First-principles data

crystal  system  method  remark  O 1s BE shift (initial state only) vs. mean O BE of the defect-free film [eV]  initial-state O 1s core-level binding energy shift relative to the same atom in the defect-free structure [eV]
InGaZnO<sub>4</sub> (amorphous, low density, 4.75 g/cm³)  O atom (bonded to 3 In and 1 Zn; 3.19 Å from the defect) at interstitial H (charge -1; as a hydroxyl; nearest metals In at 2.7 Å, In at 2.8 Å, In at 2.8 Å, Ga at 2.8 Å and Ga at 2.9 Å)  DFT (r2SCAN)  not checked against measurements; a learned potential made the glass; it may ionize in a larger cell; metals trap two of the electrons, and in HSE06 such forms are almost never as stable as charge +1; includes a lasting rearrangement of the glass; without the cell's charged background, about 0.2 eV higher per unit of positive charge; with the core hole its sign may differ  0.29  0.18